Within GGA-PBEsol, a neutral vacancy on the germanium sublattice (site 2 of 4) in Ge7Si3 in #44 (supercell of 30 atoms) is found to have a calculated energy of the lowest unoccupied state relative to the highest occupied state of 0.000 eV.
KLiTaNbO6 in C2 was studied in DFT-LDA (remark: doubtful: it includes the strain energy of another functional's geometry), where its E_mix (ref. KLiTa2O6 and KLiNb2O6, both C2) equals -1.816 meV per atom.